formula  space group  system  theory  remark  result
thulium trihydride (TmH3)  P63/mmc  Sr_Tm, 1 in 6  HISS  doubtful  density of states within about 0.4 eV of the Fermi energy 0.051 states/eV per atom
ZrNbRu2  P4/mmm  -  DFT-PBEsol  -  density of states within about 0.4 eV of the Fermi energy 0.963 states/eV per atom
ScOsGe  P-62m  H_i⁰, 27-atom cell  DFT (r2SCAN)  -  density of states within about 0.4 eV of the Fermi energy 0.269 states/eV per atom
Nb3Ir  Pm-3n  Si substituting for Ir, 12.5% Si  DFT-PBEsol  -  density of states within about 0.4 eV of the Fermi energy 0.755 states/eV per atom
YZrBi  I4/mmm  Pb_Bi, 1 in 10  DFT (LDA)  -  density of states within about 0.4 eV of the Fermi energy 0.991 states/eV per atom
PtCu  I41/amd  Va_Cu⁰, 32-atom cell  HISS  -  density of states within about 0.4 eV of the Fermi energy 0.451 states/eV per atom
Sr3Cu2Ga7  C2/m  -  optB88-vdW  -  density of states within about 0.4 eV of the Fermi energy 0.401 states/eV per atom
W4C3Si  P63/mmc  -  r²SCAN+SOC  -  density of states within about 0.4 eV of the Fermi energy 0.544 states/eV per atom
YB2C  Pbam  P substituting for B (next to 1 B and 2 C), 1 in 16  r²SCAN+SOC  -  density of states within about 0.4 eV of the Fermi energy 0.211 states/eV per atom
AgCu4  P4/nmm  Co_Cu (site 3 of 4), 12.5% Co  PBEsol+SOC  -  density of states within about 0.4 eV of the Fermi energy 0.497 states/eV per atom; cell spin magnetic moment 1.534 Bohr magnetons; highest spin moment of any atom 1.624 Bohr magnetons; largest single-atom μ_orb (magnitude) 0.112 Bohr magnetons
Ba2TiNbO6  Fm-3m  Ba_i⁰, 30-atom cell  hybrid DFT (HSE06)  -  density of states within about 0.4 eV of the Fermi energy 0.203 states/eV per atom
In  I4/mmm  As substituting for In, 1 in 32  DFT-PBEsol  -  density of states within about 0.4 eV of the Fermi energy 0.420 states/eV per atom
Sc2IrCo  Fm-3m  Va_Sc⁰, 32-atom cell  DFT (r2SCAN)  -  density of states within about 0.4 eV of the Fermi energy 0.539 states/eV per atom; electron spin polarization in an energy window around E_F -37.04 %; highest spin moment of any atom 1.371 Bohr magnetons
Ta2Ni5  C2/c  -  hybrid DFT (HSE06)  -  density of states within about 0.4 eV of the Fermi energy 0.574 states/eV per atom
MgTiIrRh  F-43m  -  hybrid DFT (HSE06)  -  density of states within about 0.4 eV of the Fermi energy 0.112 states/eV per atom
Sc6PtSn2  P31m  -  HSE12s  -  density of states within about 0.4 eV of the Fermi energy 0.871 states/eV per atom